Simulation summary

amorphous mixed oxide of indium, gallium and zinc in the atomic proportions 2:3:1, Ga atom (bonded to 4 O; 3.82 Å from the defect) at an O vacancy holding one H (charge -1; as H on metal; the missing O was bonded to 2 In and 1 Ga; nearest metals Ga at 1.8 Å, In at 2.2 Å, In at 2.2 Å, Ga at 3.4 Å and In at 3.5 Å); r²SCAN (remark: such values missed their lab check; a learned potential made the glass; it may ionize in a larger cell; metals trap two of the electrons, and in HSE06 such forms are almost never as stable as charge +1; includes a lasting rearrangement of the glass; the sign means little, as η is near 1); quadrupole coupling C_Q of ⁷¹Ga -14.7 MHz; field-gradient asymmetry η 0.93
aqueous oxidation of the Si-H bond of Si(NH2)3-H (a cluster model of hydrogen-rich nitride or polysilazane) by H2O2, microsolvated by 3 additional H2O, c(etchant) = 1 mol/L, oxidation in multiple steps; ωB97M-V/SMD//B3LYP-D4 (remark: this method missed its lab check; in ωB97M-V/SMD it lies below a neighboring minimum, so is no barrier from that side); Gibbs energy of the fourth transition state relative to the separated reactants (2 H transfers, 25 °C) 46.5 kJ/mol
O-O bond scission in adsorbed O2 to give 2 O* on Ni(111); harmonic transition-state theory on RPBE//rev-vdW-DF2 (remark: it probably has a faster way to split); log10 of the forward rate constant in s⁻¹ (200 °C) 12.0; log10 of the forward rate constant in s⁻¹ (300 °C) 12.1; log10 of the forward rate constant in s⁻¹ (400 °C) 12.2; log10 of the backward rate constant in s⁻¹ (300 °C, per site at unit coverages) -14.0; log10 of the reaction probability per collision from the gas (300 °C) 0.0
pair of neutral Mg and Al atoms in vacuum, lowest electronic state found, unrestricted calculation; scalar-relativistic r²SCAN; expectation value of S² (0.35 Å apart) 0.76; expectation value of S² (0.4 Å apart) 0.76; expectation value of S² (0.45 Å apart) 0.76; expectation value of S² (0.5 Å apart) 0.76; expectation value of S² (0.6 Å apart) 0.77; expectation value of S² (0.7 Å apart) 3.75
amorphous indium-zinc oxide (1:5 In:Zn), O atom (bonded to 4 Zn; 3.11 Å from the defect) at an O vacancy holding one H (charge -1; as H on metal; the missing O was bonded to 1 In and 3 Zn; nearest metals Zn at 1.8 Å, Zn at 2.2 Å, In at 2.3 Å, Zn at 2.5 Å and Zn at 3.1 Å); r²SCAN (remark: such values missed their lab check; a learned potential made the glass; it may ionize in a larger cell; metals trap two of the electrons, and in HSE06 such forms are almost never as stable as charge +1); quadrupole coupling C_Q of ¹⁷O 1.51 MHz; field-gradient asymmetry η 0.58
gaseous SeO2Br⁺, singlet, rearranged, cation of: bromodioxoselenium; ωB97X-D3(BJ); harmonic wavenumber (mode 1 of 6 in ascending order) 137 cm-1; harmonic wavenumber (mode 2 of 6 in ascending order) 201 cm-1; harmonic wavenumber (mode 3 of 6 in ascending order) 340 cm-1; harmonic wavenumber (mode 4 of 6 in ascending order) 581 cm-1; harmonic wavenumber (mode 5 of 6 in ascending order) 847 cm-1; harmonic wavenumber (mode 6 of 6 in ascending order) 1138 cm-1
α-quartz silicon(IV) oxide [P3_221, no. 154], Ga dopant on a Si site neighboring a P dopant on a Si site (GaSi–PSi), charge -1, spin 1/2, about C1 symmetry, nucleus: O with 2 Si at 1.62 Å, 4.13 Å from the atom with the most spin; DD-PBE0 on HSE06 geometries (remark: this charge is never the stable one); isotropic ¹⁷O hyperfine coupling a -5.00 MHz; axial ¹⁷O hyperfine coupling b (A∥ = a + 2b) -1.64 MHz; quadrupole coupling eQVzz/h of ¹⁷O -5.04 MHz; net spin on the atom (in its Voronoi cell) 0.009 electrons
gas-phase dissociative electron attachment e⁻ + TaEtCl → TaCl + C2H5⁻; CCSD(T)//ωB97X-D3(BJ) (remark: not checked against measurements; a ground state's spin is unsure; spin-contaminated); thermochemical threshold energy at 0 K 3.36 eV
amorphous Si3N4 film surface with NH2 and NH site densities of 4.3 and 4.3 nm⁻², respectively, H2 adsorbed on a full inhibitor layer of hexafluoroacetylacetone (enol) (bound by Hhfac + NH2* → C5HO2F6* + NH3; 1.7 per nm²), 10 Pa gas pressure, 1.16 nm² cell; transition-state theory on rev-vdW-DF2//r²SCAN+rVV10 (remark: r2SCAN+rVV10 missed its lab check on layers' densities and losses; one patch of a glass that a learned potential made; the slab has a lower form); log10 of the equilibrium fractional coverage by the intact molecule, ignoring reactions (250 °C) -7.1
clean (100) surface of TiN, WCl5 adsorbed on a full inhibitor layer of butanethiol (bound by BuSH → C4H9S* + ½ H2; 5.6 per nm²), less one molecule per cell,, 1.78 nm² periodic slab model; transition-state theory on rev-vdW-DF2//r²SCAN+rVV10 (remark: not checked against measurements; its electronic state is in doubt; the reference layer relaxed to a lower form; with estimated vibrations); Arrhenius activation energy of molecular desorption (400 °C) 0.55 eV; log10 of the rate constant of molecular desorption in s⁻¹ (250 °C) 11.6; log10 of the rate constant of molecular desorption in s⁻¹ (400 °C) 12.9
the reaction CN* → C* + N* on Mo(111); harmonic transition-state theory on RPBE//rev-vdW-DF2; log10 of the forward rate constant in s⁻¹ (200 °C) 4.9; log10 of the forward rate constant in s⁻¹ (300 °C) 6.3; log10 of the forward rate constant in s⁻¹ (400 °C) 7.3; log10 of the backward rate constant in s⁻¹ (300 °C, per site at unit coverages) 4.8
interstitial O in a stack of amorphous HfO2 between TiN(001) electrodes, 6.3 Å from the electrode's outer plane at interface 1, in the amorphous HfO2, 8.6×10¹³ per cm²; HSE (remark: one site in one model); charge state at the electrode's Fermi level -2 e; number of Bader electrons that the electrode gains from the defect -0.90; length of the O atom's shortest bond, to Hf 2 Å; Bader charge of the O atom -1.34 e
electron-induced dipolar dissociation of gaseous CFClBr into F⁻ and CClBr⁺; r²SCAN-D4//ωB97X-D3(BJ) (remark: not checked against measurements); thermochemical threshold energy at 0 K 9.85 eV
cubic PtAl [P2_13, no. 198], free-standing [111] NW (diameter 0.42 nm), 8 atoms per unit cell, composition Al4Pt4; r²SCAN (remark: partly reconstructed from the ideal cut); density of states at the Fermi level (broadened, with the Fermi level inside its gap) 0.0003 states/(eV atom)
wurtzite zinc monoxide [P6_3mc, no. 186], Ga dopant on a Zn site neighboring a N dopant on an O site (GaZn–NO), defect charge of 0; r²SCAN; Bader charge of Zn (mean over 2 atoms 3.8 Å from the defect's centre) 1.27 e; Bader charge of Zn (one atom 4.1 Å from the defect's centre) 1.27 e
amorphous mixed oxide of indium, gallium and zinc in the atomic proportions 1:3:2, O atom (bonded to 2 Ga and 1 Zn; 3.58 Å from the defect) at interstitial H (charge -1; as a hydroxyl; nearest metals Ga at 2.4 Å, Zn at 2.5 Å, Zn at 2.5 Å, Zn at 2.7 Å and Ga at 2.7 Å); HSE06 on r²SCAN geometries (remark: such values missed their lab check; a learned potential made the glass; metals trap two of the electrons, and in HSE06 such forms are almost never as stable as charge +1; includes a lasting rearrangement of the glass); quadrupole coupling C_Q of ¹⁷O 5.22 MHz